Calculated properties

crystal & system & method & remark & result \\
\hline
rupture of the Si–N bond of Si(NHSiH3)2(OH)-NHSiH3 (a molecular model of silicon nitride) by the HF2⁻ anion together with the NH4⁺ cation in water & reactants plus 3 explicit H2O, preformed etchant complex conc. 1 M, associative mechanism & r²SCAN-D4/SMD//B3LYP-D4 & this method missed its lab check; the change with temperature is unreliable; ωB97M-V's Si-N barriers are far below those from measured etch rates & log10 of the Eyring rate per bond in s⁻¹ (80 °C, 1 mol/L of preassociated etchant) 3.5 \\
gas-phase dissociative ionization e⁻ + BMe2(NEtMe) → BMe2 + NEtMe⁺ (rearranged) + 2 e⁻ & - & PBE0-D3(BJ)//ωB97X-D3(BJ) & not checked against measurements & thermochemical threshold energy at 0 K 10.33 eV \\
an extra Ca atom in hydrogenated amorphous silicon carbide (SiC:H) with 42% H & mean over cells' lowest sites & PBEsol on r²SCAN geometries & not checked against measurements; the glass is a bond-switching model; a charge between them is left out, as it didn't stay on the guest & transition level above valence band (+2/0) 0.97 eV \\
bare Ru(0001) slab & reaction Ru(tmm)(CO)3 → C7H5O3Ru* + H* (by C-H scission; Ru(tmm)(CO)3 = tricarbonyl(trimethylenemethane)ruthenium) at a full inhibitor layer of trimethoxy(propyl)silane (bound by Si(nPr)(OMe)3 → SiC6H15O3* + ½ H2; 1.9 per nm²), supercell area 1.57 nm², p_gas = 10 Pa & transition-state theory on rev-vdW-DF2//r²SCAN+rVV10 & not checked against measurements; an unconfirmed saddle; the inhibitors move aside, over an unknown barrier; with estimated vibrations & Arrhenius activation energy of the reaction from the adsorbed state (250 °C) 0.70 eV; log10 of the rate constant of the reaction from the adsorbed state in s⁻¹ (250 °C) 5.7; log10 of the reverse rate constant in s⁻¹ (250 °C) 7.2; log10 of the reaction probability per collision (250 °C) -8.9 \\
amorphous Ta2O5 with 4.7 OH/nm² & reaction MoCl5 → MoCl4* + Cl* at a full inhibitor layer of acetylacetone (enol) (bound by Hacac + OH* → C5H7O2* + H2O; 3.1 per nm²), less one molecule per cell,, 1.27 nm² supercell & optB88-vdW//r²SCAN+rVV10 & not checked against measurements; a product has no bond to the surface, and might desorb; one patch of a glass that a learned potential made; other bonds change too; the reference layer relaxed to a lower form; the slab has a lower form & reaction energy (from the separated reactants to the adsorbed products) -2.06 eV \\
Si-I & Zn–Ga complex (Zn(Si)–Ga(Si)), charge 0, spin 1/2, about Cs symmetry, nucleus: Si with 4 Si at 2.35 to 2.36 Å, 2.35 Å from the atom with the most spin, mean of 2 alike & r²SCAN on HSE06 geometries & probably depends on the cell's size & net spin on the atom (in its Voronoi cell) 0.024 electrons \\
Si0.5Ge0.5(100)-(2×1), with one H on each dimer atom, after replacing 3.3 H per nm² by Br & removal of one surface atom as GeBr4(g), 1.23 nm² cell & HSE06//r²SCAN+rVV10 & not checked against measurements; an upper bound; one random arrangement of the alloy & removal energy (at the easiest site found, with any ligands taken from the surface) 7.16 eV \\
the gas-phase dissociative ionization e⁻ + styrene → C8H7 (SMILES [CH]=Cc1ccccc1) + H⁺ + 2 e⁻ & - & ωB97M-V//ωB97X-D3(BJ) & - & thermochemical threshold energy at 0 K 18.18 eV \\